Simulation summary

Formula  Symmetry  Functional  Extraordinary minus ordinary refractive index
ordered AlAs0.25P0.75  P-43m, cubic  LDA  0.000
spinel CdIn2O4  Fd-3m  PBEsol  0.000
LT-TiPtGe  -  r²SCAN  0.000